{"formula": "Zr8Pt", "sg": "No. 139", "xc": "PET-MAD-S 1.6 (machine-learned potential)", "second-order elastic constant C11 [GPa]": -4.76, "second-order elastic constant C12 [GPa]": 179.1, "second-order elastic constant C13 [GPa]": 75.10, "second-order elastic constant C33 [GPa]": 113.1, "second-order elastic constant C44 [GPa]": 39.97}
{"formula": "Ni7CoIn4", "sg": "No. 187", "xc": "MACE-MPA-0 (machine-learned potential)", "second-order elastic constant C11 [GPa]": 172.9, "second-order elastic constant C12 [GPa]": 187.3, "second-order elastic constant C13 [GPa]": 51.76, "second-order elastic constant C33 [GPa]": 272.5, "second-order elastic constant C44 [GPa]": 15.01}